CaMgCu in P-62m by SevenNet-l3i5 (machine-learned potential) → shear modulus (Hill average) 16.03 GPa, Young's modulus (Hill average) 42.47 GPa, elastic constant C11 59.22 GPa, elastic constant C12 27.12 GPa, elastic constant C13 35.19 GPa, elastic constant C33 50.18 GPa
Sn$_{4}$InAlMn$_{6}$Zr in P-6m2 by PET-OMat-S (machine-learned potential) → shear modulus (Hill average) 65.60 GPa, Young's modulus (Hill average) 156.2 GPa, elastic constant C11 175.8 GPa, elastic constant C12 41.94 GPa, elastic constant C13 27.80 GPa, elastic constant C33 211.7 GPa
Na$_{4}$KCs$_{3}$Se$_{2}$Te$_{2}$ in I4mm by PET-OMat-S (machine-learned potential) → shear modulus (Hill average) 8.01 GPa, Young's modulus (Hill average) 20.41 GPa, highest zone-centre vibration of the computed cell 190.9 cm⁻¹, energy of mixing from K2Na2SeTe and Cs2Na2SeTe in the P4mm structure 4.896 meV/atom, Poisson's ratio (Hill average) 0.273, longitudinal speed of sound in a polycrystal 2.699 km/s
Fe4Co3Pd in I41/amd by PET-OMat-S (machine-learned potential) → shear modulus (Hill average) 36.99 GPa, Young's modulus (Hill average) 103.4 GPa, elastic constant C11 174.8 GPa, elastic constant C12 171.3 GPa, elastic constant C13 158.7 GPa, elastic constant C33 195.6 GPa
SnZrSiGeO$_{8}$ in I-4m2 by r2SCAN → shear modulus (Hill average) 93.52 GPa, Young's modulus (Hill average) 244.1 GPa, elastic constant C11 367.4 GPa, elastic constant C12 66.24 GPa, elastic constant C13 147.0 GPa, elastic constant C33 462.1 GPa
BiSnCuCo in P3m1 by SevenNet-l3i5 (machine-learned potential) → shear modulus (Hill average) 19.23 GPa, Young's modulus (Hill average) 53.91 GPa, elastic constant C11 110.8 GPa, elastic constant C12 92.97 GPa, elastic constant C13 72.66 GPa, elastic constant C33 127.2 GPa
ordered In$_{0.5}$Ga$_{0.5}$Bi in I-42d by PET-MAD-S 1.6 (machine-learned potential) → shear modulus (Hill average) 20.21 GPa, Young's modulus (Hill average) 51.18 GPa, elastic constant C11 54.02 GPa, elastic constant C12 28.17 GPa, elastic constant C13 27.23 GPa, elastic constant C33 55.02 GPa
InAg$_{4}$Au in Cmmm by SevenNet-0 (machine-learned potential) → shear modulus (Hill average) 10.88 GPa, Young's modulus (Hill average) 31.42 GPa, Poisson's ratio (Hill average) 0.444, longitudinal speed of sound in a polycrystal 3.128 km/s, transverse speed of sound in a polycrystal 0.994 km/s, elastic Debye temperature 127.0 K
Al2VO5 in Cmcm by MACE-MPA-0 (machine-learned potential) → shear modulus (Hill average) 83.75 GPa, Young's modulus (Hill average) 218.5 GPa, Poisson's ratio (Hill average) 0.304, longitudinal speed of sound in a polycrystal 8.986 km/s, transverse speed of sound in a polycrystal 4.765 km/s, elastic Debye temperature 726.3 K
ZnSc$_{3}$N in R-3c by PBEsol → shear modulus (Hill average) 67.82 GPa, Young's modulus (Hill average) 169.3 GPa, elastic constant C11 212.5 GPa, elastic constant C12 71.80 GPa, elastic constant C13 54.13 GPa, elastic constant C33 223.8 GPa
TiTa4Mn5 in P4/mmm by PET-OMat-S (machine-learned potential) → shear modulus (Hill average) 95.55 GPa, Young's modulus (Hill average) 249.5 GPa, elastic constant C11 402.8 GPa, elastic constant C12 121.9 GPa, elastic constant C13 119.0 GPa, elastic constant C33 401.5 GPa
Hf5RuRh4 in P4/mmm by PET-MAD-S 1.6 (machine-learned potential) → shear modulus (Hill average) 33.14 GPa, Young's modulus (Hill average) 92.85 GPa, elastic constant C11 191.1 GPa, elastic constant C12 139.4 GPa, elastic constant C13 142.0 GPa, elastic constant C33 178.6 GPa